Calculated properties

1. CoSi₂ film grown by thermal ALD from successive Co(CO)₃(NO), SiHCl₃ and H₂ exposures, in that order, on Co/Si-terminated CoSi₂(110), doses: 10 Pa for 2 s then 100 Pa for 10 s then 100 Pa for 10 s, with 5 s purges: a mean-field microkinetic model on r2SCAN+rVV10//rev-vdW-DF2 (worse than guessing on published processes) (remark: this model missed its lab check; the model has no sink for the precursor's carbon, so any that stays limits growth; some by-products' volatility is assumed; saturation is unsure, as dense layers rebuild the surface; no growth of CoSi2, with solid Si3N4 favoured; that may be false, as this functional puts deposition too far uphill; not yet steady) net number of Co atoms deposited per unit area per cycle at 200 °C 0.039 atoms/nm², net number of Si atoms deposited per unit area per cycle at 200 °C 0.080 atoms/nm², net number of Co atoms deposited per unit area per cycle at 300 °C 0.043 atoms/nm², net number of Si atoms deposited per unit area per cycle at 300 °C 0.086 atoms/nm²
2. thermal (plasma-free) ALD of Co on Co(0001), CoCl₂ + SiH(CH₃)₃ chemistry, doses: 10 Pa for 2 s then 100 Pa for 10 s, with 5 s purges: a mean-field microkinetic model on optB88-vdW//rev-vdW-DF2 (worse than guessing on published processes) (remark: this model missed its lab check; growth may be false or begin too cold, as the functionals may put it too far downhill; saturation is unsure, as dense layers rebuild the surface; no growth of Co, with solid C favoured; not yet steady) net number of Co atoms deposited per unit area per cycle at 100 °C 0.065 atoms/nm²